First-principles data

With harmonic transition-state theory on RPBE//rev-vdW-DF2, we obtain for SiH2I2* scission to SiH2I* + I* on Si-terminated CoSi2 (111) precovered by 4.0 C5H5 (Cp) nm⁻² (surface cell area 1.49 nm²) (remark: the layer has a lower arrangement that the search missed; a lower path may have been missed; no saddle, and the path may rise further; the reactant is unbound in this method, so this means little) a 200 °C forward rate constant, log10(k/s⁻¹) of -8.5, a 300 °C forward rate constant, log10(k/s⁻¹) of -4.8 and a 400 °C forward rate constant, log10(k/s⁻¹) of -2.1. With rev-vdW-DF2, we obtain for the decomposition of surface-bound COOH to surface-bound COH and oxygen adatom on Rh(100) (remark: not checked against measurements) an energy of reaction with all species adsorbed separately of 0.07 eV. Calculations on gaseous CoCp(NCMe) (name: (acetonitrile)(cyclopentadienyl)cobalt) with PBE0-D3(BJ)//ωB97X-D3(BJ) (remark: not checked against measurements; a ground state's spin is unsure) yield an ionization energy without geometry relaxation of 6.89 eV, an adiabatic IP (cation undergoes rearrangement) of 5.77 eV and a vertical electron affinity EA_v of 0.09 eV. Calculations on the reaction Al(N(CH3)2)Cl2* → AlCl2* + N(CH3)2* on Al/Cu-terminated η2-CuAl(001) (axes b < c < a) with r2SCAN+rVV10//rev-vdW-DF2 (remark: this method puts whole depositions too far uphill) yield an energy of reaction with all species adsorbed separately of 0.84 eV. Calculations on gaseous AlF (name: aluminium monofluoride) with binary-encounter-Bethe (BEB) theory on G0W0 levels//ωB97X-D3(BJ) (remark: this method missed its lab check) yield a maximum total electron-impact ionization cross section of 4.30 Å². Calculations on C on O's site next to La on Hf's site in HfO2 (space group Pca21) (charge 0, spin 1/2, on the O site with 4 Hf at a mean 2.18 Å, about C1 symmetry, nucleus: O with 1 C at 1.41 Å and 3 Hf at 2.27 to 2.32 Å, 1.41 Å from the atom with the most spin) with HSE06 (remark: the electron may be partly the host's own) yield a spin-up minus spin-down p occupation in the atom's PAW sphere of 0.099 electrons. Calculations on the protonolysis reaction W(NH2)3Cl2(g) + NH3(g) → W(NH2)4Cl(g) + HCl(g) with ωB97X-D3(BJ) yield an activation entropy at 298 K and 1 bar relative to the separated reactants on the doublet surface of -146.7 J/(mol K) and a zero-point energy of the doublet transition state relative to the separated reactants of -6.3 kJ mol⁻¹. With rev-vdW-DF2, we obtain for the band of the P-P stretch of PH2 bonded to P (one mode per cell) at the reacting site after the step PH3(g) + H* → PH2* + H2(g) (at a surface P atom; with one H on each dimer) on In0.5Ga0.5P(001)(2×2)-H (cell area 1.3 nm²) (remark: not checked against measurements; the product may have lower forms) a per-cell infrared absorption intensity for light polarized normal to the surface of 0.1 km/mol. Calculations on an O atom (bonded to 1 Ga and 2 Zn; 2.92 Å from the defect) at interstitial H (charge -1; as a hydroxyl; nearest metals Zn at 2.2 Å, Zn at 2.3 Å, Zn at 2.3 Å, Zn at 2.4 Å and Zn at 2.5 Å) in Ga-Zn-O in the amorphous phase (Ga:Zn at. ratio 1:5) with r2SCAN (remark: such values missed their lab check; a learned potential made the glass; it may ionize in a larger cell; metals trap two of the electrons, and in HSE06 such forms are almost never as stable as charge +1) yield a C_Q(¹⁷O) of 4.91 MHz and an EFG tensor asymmetry of 0.67. With HSE06, we obtain for a La-on-Zr substitution next to a W-on-Hf substitution in ordered Hf0.5Zr0.5O2 (space group #7) (polar orthorhombic structure, Hf and Zr in alternate (001) atomic planes, charge -1, spin quantum number 1, close to C1 point symmetry) a total spin population on the Hf atoms of 0.02 electrons, a total spin population on the La atoms of 0.01 electrons, a total spin population on the O atoms of 0.42 electrons, a total spin population on the W atoms of 1.50 electrons and a total spin population on the Zr atoms of 0.05 electrons. With r2SCAN molecular dynamics, we obtain for one impact of a neutral 35 eV Ar atom on bare amorphous InGaZnO4 (incident along the normal, on a line that passes 0.86 Å from O 2.0 Å below the top and 1.02 Å from Zn 2.0 Å below the top, slab at 0 K, depths below the host's highest atom, negative above it) (remark: one trajectory, not a mean; a learned potential made the glass) a lattice kinetic energy of the slab at time 274.9 fs of 11.74 eV. With r2SCAN, we obtain for an O atom (bonded to 3 In and 1 Ga; to 4 In without the defect; 3.46 Å from the defect) at an O vacancy holding two H (charge 0; as two H on metals; the missing O was bonded to 1 In, 1 Ga and 1 Zn; nearest metals Ga at 1.7 Å, Zn at 2.1 Å, In at 2.2 Å, Zn at 3.4 Å and Ga at 3.5 Å) in amorphous InGaZnO_x (In/Ga/Zn molar ratio 2/1/2) (remark: such values missed their lab check; a learned potential made the glass) a C_Q(¹⁷O) of 3.04 MHz and an EFG tensor asymmetry of 0.76. Calculations on the gas-phase protolysis Ti(NH2)CpCl2 + NH3 → Ti(NH2)2CpCl + HCl with ωB97X-D3(BJ) yield a relative entropy ΔS of the singlet TS in step 1 of 2 at 298 K and 1 bar (separated reactants as zero) of -156.5 J/(mol K) and a ZPE(TS) − ΣZPE(separated reactants) for step 1 of 2 on the singlet path of 5.4 kJ mol⁻¹. Calculations on an O atom (bonded to 1 In and 3 Zn at 1.99 to 2.22 Å) in amorphous InGaZnO_x (In/Ga/Zn molar ratio 4/1/1) (quenched, defect-free, sample ID 5) with LAK on r2SCAN geometries (remark: such values missed their lab check; a learned potential made the glass) yield a C_Q(¹⁷O) of -1.63 MHz. Calculations on gaseous In2(dmae)2(Me)4 in the saturated vapor over solid In2(dmae)2(Me)4 (molecular crystal, space group Pna21) with rev-vdW-DF2 (remark: this method missed its lab check on differences between like compounds; melting and decomposition are ignored; this method overstates metal-organics' vapor pressures, on average over tenfold; this functional's sublimation energies depend on the pseudopotentials) yield a molar fraction at a saturation vapour pressure of 1 Torr of 1. With LDA, we obtain for monoclinic P21/c ZrO2 with 12.5% cation-site Tb doping and 3.12% of O sites vacant for charge compensation (no applied stress, one SQS realization with cell contents Zr28Tb4O62) (remark: not checked against measurements) a smallest pseudocubic lattice constant of 5.137 Å, an intermediate pseudocubic lattice constant of 5.195 Å and a long-axis lattice parameter of the pseudocubic cell of 5.276 Å. With rev-vdW-DF2, we obtain for HCOO on Ir(211) with 1.6 preadsorbed MeCp ligands per nm² (surface cell area 1.82 nm²) a minimum adsorbate–surface O–Ir distance of 2.09 Å, an O-C bond length of the adsorbed species of 1.27 Å and a C-H bond length of the adsorbed species of 1.10 Å. With PBEsol on r2SCAN geometries, we obtain for vacancy-assisted La migration in cubic Al1 Mo3 (space group #223) (Mo-substitutional, in a pair with V_Mo, rich limits at Δμi = 0 or zero vacancy formation energy, whichever is reached first, without other compounds) (remark: the same calculation in r2SCAN missed its lab check; diffusion in real samples may be far faster) an Ea for diffusion, equilibrium cv, Mo-rich of 5.71 eV and an Ea for diffusion, equilibrium cv, Al-rich of 5.39 eV. With r2SCAN+rVV10, we obtain for the band of the skeletal bend at CH bonded to two C and Ru (2 modes per cell) at the reacting site before the step O-Ru(C5H5)(CO)2* + H2O → O-Ru(OH)(CO)2* + CpH (earlier: RuCpEt(CO)2 binds at O-H and loses Et as C2H6) on α-cristobalite SiO2(101) with 4.9 single silanols per nm² (1.6 nm² cell) a weight of the assigned motion in the band of 59 %. Calculations on CHF3 on bare La2O3(0001) in its hexagonal polymorph (intact molecule, surface coverage 0.83 nm^-2) with HSE06-D3//r2SCAN+rVV10 (remark: not checked against measurements) yield an adsorption energy, defined as E(adsorbate/surface) − E(surface) − E(free adsorbate) of -0.35 eV. With r2SCAN+rVV10, we obtain for the band of the C-C stretch of CH bonded to two C and Ru (the lower in wavenumber of 2 such; one mode per cell) at the reacting site after the step N-H* + RuCp2 → N-Ru(C5H5)* + CpH on β-Si3N4(0001) with 6.0 NH2 and 6.0 NH per nm² (1.5 nm² cell) (remark: such values missed their lab check in r2SCAN+rVV10; the product may have lower forms) a vibrational frequency in the harmonic approximation of 1117 cm⁻¹ and a harmonic frequency ω of the deuterated analog (D for H) of 1058 cm⁻¹. Calculations on a single Pt adatom on monolayer h-BN under 3% of biaxial tension with PBEsol (remark: the same calculation in r2SCAN+rVV10 missed its lab check on metal adatoms) yield a ΔE_ads from the free atom (negative = exothermic) of -2.345 eV. With ωB97X-D3(BJ), we obtain for the product complex of the gas-phase silylation YCp3 + SiH4 → Y(SiH3)Cp2 + CpH (S = 0) an entropy difference ΔS vs. free reactants (298 K, 1 bar) of -110.9 J/(mol K) and a net charge of the first reactant fragment from Hirshfeld population analysis of 0.31 e. Calculations on the transition state of the gas-phase reaction RuCp2 + Si(OH)(OSiH3)3 → RuCp(OH) + Si(OSiH3)3(cyclo[CHCHCHCHCH]) (singlet path, step 2 of 2; second reactant: a molecular model of a lone silanol; surface modeled: silica) with ωB97X-D3(BJ) (remark: another of the model's groups binds in the highest saddle, which may lie too low) yield a Si–C separation for the bond created by the reaction of 1.86 Å and a Mayer bond order (MBO) of the Si–C bond created during the reaction of 1.03.